Q: What does hybrid DFT (HSE06) give for RuNiSi₂ in Cm (remark: doubtful: it includes the strain energy of another functional's geometry)?
A: The ΔEf is -0.6 eV per atom.

Q: What does optB86b-vdW give for HfZrMoAu in P4mm?
A: The ΔEf is -0.4 eV per atom.

Q: What does DFT (r2SCAN) give for Sr₂Sc₃InO₈ in Cm?
A: The ΔEf is -3.3 eV per atom.

Q: What does MACE-MPA-0 (machine-learned potential) give for Ca₆PdSb₂Au₃ in Immm?
A: The ΔEf is -0.8 eV per atom.

Q: What does hybrid DFT (HSE06) give for Ta₂VRh in P4/mmm (remark: doubtful: it includes the strain energy of another functional's geometry)?
A: The ΔEf is -0.4 eV per atom.

Q: What does DFT (r2SCAN) give for Ti3Cd in P63/mmc?
A: The ΔEf is 0.1 eV per atom.

Q: What does hybrid DFT (HSE06) give for Mg2Ta2O7 in C2/m?
A: The ΔEf is -2.9 eV per atom.

Task: estimate the r2SCAN+D3(BJ) result for NaAg3HfS4 in P-43m.
Answer: ΔEf -0.9 eV per atom

Q: What does DFT (PBEsol) give for Ru4Al3Sn in Im-3m?
A: The ΔEf is -0.5 eV per atom.

Q: What does RPA@r2SCAN give for YNiB₂ in Amm2?
A: The ΔEf is -0.4 eV per atom.

Task: estimate the DFT (LDA) result for Nb₃Ru₆In₂Ga in Immm (remark: doubtful: it includes the strain energy of another functional's geometry).
Answer: ΔEf -0.3 eV per atom

Q: What does DFT (r2SCAN) give for SrPbS₂ in R-3m?
A: The ΔEf is -1.6 eV per atom.